DFT results

Crystal & Space group & Case & Theory & E$_{f}$ [eV] \\
\hline
V$_{2}$O$_{3}$ & Ibca, no. 73 & neutral vanadium vacancy, V-rich & r2SCAN+U & 4.09 \\
Ti2WO6 & P-31m & neutral O vacancy, O-rich & r2SCAN & 6.11 \\
InAlSb2 & P-4m2 & neutral In vacancy, In-rich & r2SCAN & 2.94 \\
Hf$_{3}$Zn$_{3}$N & Fd-3m, no. 227 & neutral N vacancy, N-rich & r2SCAN & 4.18 \\
Nb$_{3}$AlC$_{2}$ & P6$_{3}$/mmc, no. 194 & neutral Al vacancy, Al-rich & r2SCAN & 3.08 \\
CdInAsS & R3m & neutral In vacancy, In-rich & r2SCAN+rVV10 & 4.02 \\
Cd3Te2S & Imm2 & neutral Cd vacancy, Cd-rich & r2SCAN+rVV10 & 2.82 \\
Fe$_{3}$Ni$_{4}$Ga & I4/mmm, no. 139 & neutral Fe vacancy, Fe-rich & r2SCAN & 0.80 \\
Zn$_{3}$InGaO$_{6}$ & R3m, no. 160 & neutral O vacancy, O-rich & r2SCAN & 4.26 \\
Zn$_{2}$FeCr$_{3}$O$_{8}$ & R-3m, no. 166 & neutral O vacancy, O-rich & r2SCAN+U & 5.29 \\
Hf$_{5}$ZrC$_{6}$ & C2/m, no. 12 & neutral C vacancy, C-rich & r2SCAN & 1.31 \\
ZnSn3Nb2O9 & Cm & neutral O vacancy, O-rich & r2SCAN & 3.76 \\